Compound  System  Theory  Remark  Result
amorphous In-Zn oxide (In:Zn = 1:2)  O atom (bonded to 1 In and 3 Zn; 2.76 Å from the defect) at interstitial H (charge -1; as H on metal; nearest metals Zn at 1.7 Å, Zn at 1.7 Å, Zn at 2.6 Å, Zn at 2.7 Å and Zn at 2.9 Å)  HSE06 on r²SCAN geometries  such values missed their lab check; a learned potential made the glass; usually not the lowest form at this charge; includes a lasting rearrangement of the glass  ¹⁷O NMR quadrupolar coupling parameter C_Q -3.26 MHz
amorphous In-Ga-Zn oxide (In:Ga:Zn = 2:3:1)  O atom (bonded to 1 In, 1 Ga and 2 Zn at 1.91 to 2.20 Å), defect-free, quenched sample 3  r²SCAN with semicore states  such values missed their lab check; a learned potential made the glass  ¹⁷O NMR quadrupolar coupling parameter C_Q 2.33 MHz
amorphous indium gallium zinc oxide with an atomic ratio of In:Ga:Zn = 1:1:2  O atom (bonded to 1 In, 1 Ga and 2 Zn; 2.84 Å from the defect) at interstitial H (charge -1; as H on metal; nearest metals Zn at 1.8 Å, Zn at 1.8 Å, Zn at 2.5 Å, Zn at 2.7 Å and In at 3.0 Å)  r²SCAN  such values missed their lab check; a learned potential made the glass; usually not the lowest form at this charge  ¹⁷O NMR quadrupolar coupling parameter C_Q 2.07 MHz; electric field gradient asymmetry parameter 0.56
amorphous In-Ga-Zn oxide (In:Ga:Zn = 3:2:1)  O atom (bonded to 1 In, 1 Ga and 1 Zn at 1.79 to 2.06 Å), defect-free, quenched sample 6  LAK on r²SCAN geometries  such values missed their lab check; a learned potential made the glass; the sign means little, as η is near 1  ¹⁷O NMR quadrupolar coupling parameter C_Q -3.31 MHz